Calculated properties

compound & system & theory & remark & Ir 4f7/2 binding energy (referenced to the Fermi level, calibrated to one measured line) [eV] & Ir 4f7/2 relative binding energy (substrate line set to zero) [eV] \\
\hline
bare Ir(111) slab & surface Ir atom (bonded to 9 Ir, and to B of the adsorbate; 0.1 Å above the adsorbate-free surface's top heavy atom; one of 2 alike) beside the adsorbed product of the step BCl3 → BCl2* + Cl*, coverage 0.98 per nm² & PBEsol ΔSCF on r²SCAN+rVV10 geometries & its lab check passed, but had no case like this; the product may have lower forms & 60.31 & -0.50 \\